Calculated properties

* alpha-quartz silica, vacancy–hydrogen complex (V_{O}–H_{i}), μ_tot(q = +1) = 0 μB, μ_tot(q = 0) = 1 μB: DD-r2SCAN (remark: one charge is never the lowest (negative U); one vibration describes it poorly; from an extrapolated curve; such values missed their lab check) dimensionless Huang–Rhys coupling constant S for the defect relaxing in charge state 0 from its charge +1 geometry 230
* monoclinic ZrO2 [P21/c], As on O's site, on the O site with 3 Zr neighbours at a mean 2.09 Å, net spin 0 μB at charge +7 and 1 μB at charge +6: HSE06 (remark: it has rearranged away from the named sites; one charge is never the lowest (negative U); an unsure charge correction; one vibration describes it poorly; such values missed their lab check) dimensionless Huang–Rhys coupling constant S for the defect relaxing in charge state +7 from its charge +6 geometry 61, energy of the effective phonon mode at charge +7, 1D configuration coordinate for the +7/+6 transition 35 meV, dimensionless Huang–Rhys coupling constant S for the defect relaxing in charge state +6 from its charge +7 geometry 65, energy of the effective phonon mode at charge +6, 1D configuration coordinate for the +7/+6 transition 28 meV